CH3Br_ads → CH3_ads + Br_ads on silicon-terminated TaSi2(10-12) by optB88-vdW//rev-vdW-DF2 (remark: the same calculation in rev-vdW-DF2 missed its lab check) -> activation barrier from the adsorbed reactant 0.84 eV, energy of the transition state relative to the gas-phase reactant 0.38 eV
gas-phase reaction ReCp(CO)2(thf) → ReCp(CO)(thf) + CO, thf: tetrahydrofuran by PBE0-D3(BJ) -> Re-C distance to the leaving ligand in the reactant 1.884 Å, total Wiberg-Mayer bond order to the leaving ligand 1.30, relaxed force constant of the bond that breaks 414 N/m, Bader charge on the leaving ligand in the reactant -0.43 e, electronic dissociation energy to unrelaxed fragments 356 kJ/mol
bare Ir(111), surface Ir atom (bonded to 9 Ir, and to W of the adsorbate; level with the adsorbate-free surface's top heavy atom) beside reacted WCl6 (split into Cl5W (on Ir) and Cl (on Ir)), coverage 0.98 per nm² by r²SCAN on r²SCAN+rVV10 geometries (remark: other products may be lower) -> Bader charge of Ir (ground state) -0.18 e, Bader charge of Ir (with the core hole, counting its charge) -0.33 e
monoclinic Ga2O3, As substitutional on O (As_O), charge 0, spin 1/2, on the O site with 3 Ga at a mean 1.91 Å, about Cs symmetry, nucleus: O with 4 Ga at 1.84 to 2.19 Å, 2.94 Å from the atom with the most spin by HSE06 (remark: this charge is never the stable one) -> net p spin on the atom (in its PAW sphere) 0.021 electrons
parallel bilayer of boron phosphide on WS2 in AbA Bc stacking, stacking listed bottom to top, anions in uppercase, layers strained to a common in-plane lattice constant by LDA (remark: not checked against measurements) -> interlayer spacing between the facing atomic planes 3.196 Å, electrostatic potential step (vacuum above minus below) 193.6 mV, interlayer shear mode of rigid layers 30.8 cm-1, interlayer breathing mode of rigid layers 57.3 cm-1
CH3N(C)CH3/Cu(111) by rev-vdW-DF2 -> shortest bond from adsorbate C to surface Cu 1.92 Å, longest C-N bond length within the adsorbate 1.46 Å
tBuOH adsorbed on bare TiN(100), molecular adsorbate, areal density 0.86 nm⁻² by r²SCAN+rVV10 -> deformation energy of the surface 0.06 eV, deformation energy of the adsorbate 0.04 eV, interaction energy of the deformed adsorbate and surface -1.07 eV, nonlocal dispersion term of the adsorption energy -0.39 eV
bare Mo(110), bis(cyclopentadienyl)ruthenium adsorbed, 1.12 nm² cell by transition-state theory on r²SCAN+rVV10 (remark: crowded by its periodic images; the adsorbed molecule has a nearly broken bond) -> Arrhenius activation energy of molecular desorption (250 °C) 4.00 eV, log10 of the prefactor of molecular desorption in s⁻¹ (250 °C) 17.2, log10 of the rate constant of molecular desorption in s⁻¹ (150 °C) -30.5, log10 of the rate constant of molecular desorption in s⁻¹ (250 °C) -21.3, log10 of the rate constant of molecular desorption in s⁻¹ (350 °C) -15.1, log10 of the rate constant of molecular desorption in s⁻¹ (450 °C) -10.7
gaseous C7H7 (SMILES Cc1cc[c]cc1) by ωB97M-V//ωB97X-D3(BJ) (remark: not checked against measurements) -> adiabatic electron affinity 1.09 eV
HfF4 bulk [C2/c], etch reaction HfF4(s) + CH3CN(g) → HfF4(CH3CN)(g) by RPBE//r²SCAN+rVV10 (remark: only r2SCAN+rVV10 has a lab check's verdict) -> overall reaction energy per atom removed -0.01 eV
CF3C(O)2CHC(CF3)O adsorbed on Ru(0001) by optB88-vdW//rev-vdW-DF2 (remark: the same calculation in rev-vdW-DF2 missed its lab check) -> formation energy (against H2O(g), CH4(g), HF(g) and H2(g)) 7.87 eV
a-InGaZnO4 cooled at a rate of 270 × 10¹² K/s, O atom (bonded to 1 In and 2 Ga; 2.63 Å from the defect) at an O vacancy holding one H (charge +1; as H on metal; the missing O was bonded to 2 In and 2 Ga; nearest metals Ga at 1.9 Å, In at 2.2 Å, Ga at 2.6 Å, In at 2.8 Å and In at 3.5 Å) by r2SCAN (remark: not checked against measurements; a learned potential made the glass; without the cell's charged background, about 0.2 eV higher per unit of positive charge; with the core hole its sign may differ) -> initial-state O 1s binding-energy shift (relative to its element's mean in the defect-free film) 0.03 eV, initial-state O 1s binding-energy shift (relative to the same atom without the defect) 0.12 eV
O vacancy with 2 added H atoms near the amorphous Al2O3/amorphous In3GaZn2O8 interface, depth in a-Al2O3 = 5.2 Å, relative to interface 1 by HSE06 (remark: one site in one model; a nearby site is lower; a lower state of another sort isn't counted; a lower structure may be missing; the passivant doesn't stay bonded at the defect; not checked against measurements) -> binding energy (positive if bound) relative to 2 free H atoms (Fermi level at the VBM of amorphous In3GaZn2O8) 8.72 eV, binding energy (positive if bound) relative to 2 free H atoms (Fermi level at mid-gap of amorphous In3GaZn2O8) 6.46 eV
extra La atom in PSG with P:Si = 1:8, defect charge +2, E_F at mid-gap, mean over cells (lowest-energy site in each) by HSE06 on r²SCAN geometries (remark: not checked against measurements; the glass is a bond-switching model) -> solution energy (against a free La atom) -5.21 eV
diamond cubic Si [Fd-3m], Se on Si's site next to interstitial O, net spin 1 μB at charge +1 and 0 μB at charge 0 by r2SCAN (remark: from an extrapolated curve; such barriers missed their lab check, and real ones can be far lower) -> classical capture barrier from the configuration-coordinate curves (electron capture at charge +1) 0.41 eV
the gas-phase dissociative electron attachment e⁻ + Co(OH) → Co⁻ + OH by ωB97M-V//ωB97X-D3(BJ) (remark: not checked against measurements; spin-contaminated) -> thermochemical threshold energy at 0 K 2.76 eV
Ge(111), with one H on each top Ge atom, etch step (*Ge)3GeH + HF(g) → (*Ge)3GeF + H2(g) (HF replacing H), 1.25 nm² cell by HSE06-D3(BJ)//r²SCAN+rVV10 with a CCSD(T) cluster correction (remark: r2SCAN+rVV10 missed its lab check on barriers) -> activation barrier (from the adsorbed state) 1.77 eV, transition-state energy (relative to the separated reactants) 1.68 eV, reverse barrier (from the adsorbed products) 1.98 eV
zinc-blende Ge0.5Si0.5, Nb substitutional on Si (Nb_Si), ordered approximant, q = -1 defect with 2 unpaired e⁻, 1E20 defects/cc, free-carrier scattering not included by r²SCAN + T-matrix and Boltzmann transport (remark: this method missed its lab check on dopants that give free carriers; leaves out scattering by the defect's spin or reorientation; the real, disordered material conducts heat much less well) -> lattice thermal conductivity at 300 K (free paths limited by boundaries to 20 nm) 7.28 W/(m K), lattice thermal conductivity at 300 K (free paths limited by boundaries to 100 nm) 14.0 W/(m K), lattice thermal conductivity at 300 K (free paths limited by boundaries to 1000 nm) 24.0 W/(m K)
amorphous mixed oxide of indium, gallium and zinc in the atomic proportions 3:1:2, In atom (bonded to 5 O at 2.07 to 2.16 Å), quenched sample no. 3, free of defects by r2SCAN (remark: such values missed their lab check, which had only other elements; a learned potential made the glass) -> quadrupole coupling C_Q of ¹¹⁵In 166 MHz, field-gradient asymmetry η 0.17
dissociation of adsorbed CH3N into adsorbed CH3 and N on the Al/Co-terminated CoAl(110) surface by RPBE//rev-vdW-DF2 -> activation barrier from the adsorbed reactant 1.74 eV
amorphous mixed oxide of indium, gallium and zinc in the atomic proportions 1:2:1, O atom (neighbours Ga at 1.85 Å (which has 4 O), Zn at 1.91 Å (4 O), In at 2.15 Å (6 O)), non-defective cell, melt-quench realization 1, spectrum broadened by 1 eV, photon energies calibrated using the experimental ZnO peak by r²SCAN with a full core hole (remark: such values missed their lab check; a learned potential made the glass) -> onset of the O K-edge absorption (where the cross-section reaches 0.25 Mb) 532.45 eV, centroid of the O K-edge absorption (over 528 to 548 eV) 538.23 eV, peak energy of the O K-edge absorption (1st of 3 peaks) 534.1 eV, peak energy of the O K-edge absorption (2nd of 3 peaks) 536.0 eV, peak energy of the O K-edge absorption (3rd of 3 peaks) 543.4 eV
ring-to-chain isomerization of adsorbed C6 on Rh(111), chain-C6: a chain of bare carbon atoms, ring-C6: a ring of bare carbon atoms by r²SCAN+rVV10//rev-vdW-DF2 (remark: the same calculation in rev-vdW-DF2 missed its lab check; the slab's lower magnetic state isn't used) -> activation barrier from the adsorbed reactant 1.17 eV
Ge-doped monoclinic Hf0.5Zr0.5O2 (P21/c) with 6.25% of cation sites substituted, in-plane lattice fixed to the polar phase's (001) plane at 0% biaxial strain, most stable orientation of this phase, one Hf15Zr15Ge2O64 special quasirandom structure by HSE06 on r²SCAN+rVV10 geometries (remark: not checked against measurements) -> highest filled level relative to the polar Pca21 film's (aligned at the anions) 0.10 eV, lowest empty level relative to the polar Pca21 film's (aligned at the anions) -0.35 eV
the reaction SiFCH3* → CH3* + SiF* on Si-terminated NbSi2(10-12) by r²SCAN+rVV10//rev-vdW-DF2 (remark: not checked against measurements) -> reaction energy (each species adsorbed separately) -0.57 eV